ZnIn2S4, two-dimensional (2D) nanosheet; PBE+D3(BJ); calculated band gap 0.00 eV
LaNbO4 [P-4m2, #115]; r2SCAN (remark: doubtful); electron effective mass 0.73 electron masses
BaCuRuAs2 [I-4m2]; SevenNet-l3i5 (machine-learned potential); shear modulus (Hill average) 24.15 GPa; Young's modulus (Hill average) 64.34 GPa; highest zone-centre vibration of the computed cell 240.7 cm⁻¹; Poisson's ratio (Hill average) 0.332; longitudinal speed of sound in a polycrystal 3.681 km/s; transverse speed of sound in a polycrystal 1.845 km/s
CoAg2 [P-3m1, #164]; PBE (remark: not the ground state); magnetic moment 0.55 μB per atom
HfZr2SiO8 [C2/m, #12], -2% uniaxial deformation along [100]; PBEsol (remark: without LO-TO splitting); highest zone-center phonon 814 cm⁻¹
In5Ga3Se6S2 [P3m1, #156], -0.8% uniaxial deformation along [0001]; PET-MAD-S 1.6+D3(BJ) (machine-learned potential); volume 26.6 Å³ per atom
V2MoS6, two-dimensional (2D) nanosheet; PBEsol; electron affinity 5.86 eV
ScBiSb2Se2Te4, two-dimensional (2D) nanosheet, ε = +3% along the shortest lattice translation, zero transverse strain; PBE (remark: doubtful); ionization energy 5.52 eV
TaSbO5 [I4mm]; r2SCAN (remark: doubtful); hole mass (harmonic mean over directions) 1.486 m_e
ScAlGa2N4 [Pm]; PBEsol; volume 11.8 Å³ per atom
In5Sc3N8 [P-42m, #111]; SevenNet-l3i5 (machine-learned potential); shear modulus (Hill average) 43.65 GPa; Young's modulus (Hill average) 117.4 GPa; energy relative to the Cmm2 order -4.811 meV/atom
CaCrSiO5 [C2/c, #15]; r2SCAN; largest spin moment on one atom 2.180 μB
CoNi3V8 [Pm-3m, #221]; r2SCAN (remark: doubtful: it includes the strain energy of another functional's geometry); formation energy 0.43 eV per atom
Hf2Zr2NbN5 [I4/mmm, #139], under 5 GPa pressure; PBE; volume 11.5 Å³ per atom
Sc2InN3 [P-3m1, #164]; SevenNet-l3i5 (machine-learned potential); volume 12.0 Å³ per atom
ZrTi2N3 [Cmmm]; PBEsol; volume 10.3 Å³ per atom
HfZrS4 [P2/m, #10]; PBEsol (remark: doubtful); electron effective mass 0.53 electron masses
NbMnIrNi [Pmm2, #25], -0.5% uniaxial deformation along [100]; PBEsol; calculated band gap 0.00 eV
ZrSi3Ge4 [P3m1, #156]; PBE; volume 23.7 Å³ per atom
MoReS4, two-dimensional (2D) nanosheet, biaxial strain ε∥ = +2%; PET-OMAD-S (machine-learned potential); energy relative to the unstrained cell 8.444 meV/atom; mean in-plane stress, positive in tension 2.366 N/m
Mg2PI [P3m1, #156]; LDA; formation energy -0.75 eV per atom
AlNbO4 [Cmmm, #65]; PBE; lattice constant a 6.432 Å; lattice constant b 6.585 Å; lattice constant c 2.995 Å; density 4.814 g/cm³; mean distance to the nearest neighbour 1.959 Å; shortest distance from O to its first shell of neighbours 1.941 Å
S [P3221, #154], under 1 GPa pressure; HSE06; calculated band gap 2.59 eV; vs measured: S (native sulfur, Fddd) at ambient pressure: band gap = 2.6 eV (approximate)
B1 NaBr, (001) biaxial strain, ε∥ = +2.4%, ε⊥ = 0; PBE+D3(BJ); energy relative to the unstrained cell 5.008 meV/atom; mean in-plane stress, positive in tension 1.237 GPa
high tridymite (SiO2), +2% biaxial strain parallel to (0001); CHGNet 0.3.0 (machine-learned potential); energy relative to the unstrained cell 10.51 meV/atom; mean in-plane stress, positive in tension 4.904 GPa
InGa3AlAs5 [R3m, #160]; GFN1-xTB (tight binding); volume 23.8 Å³ per atom
SnCdO2 [P4mm, #99], under 3 GPa pressure; PBE+D3(BJ); volume 15.7 Å³ per atom
Zr2RuNiSi2 [R-3m, #166]; PET-OMat-S (machine-learned potential); formation energy -0.35 eV per atom
Cu4GaTaO8 [I-4m2, #119]; HSEsol; magnetic moment 0.29 μB per atom
CdZnSSe [Pmm2, #25], +2% biaxial strain parallel to (010); Stillinger-Weber (force field); energy relative to the unstrained cell 7.943 meV/atom; mean in-plane stress, positive in tension 2.645 GPa
MoNbN2 [P4/mmm, #123]; RPBE; formation energy -0.54 eV per atom
Rb3As5O9 [P31m, #157]; HSE06; calculated smallest direct gap 4.265 eV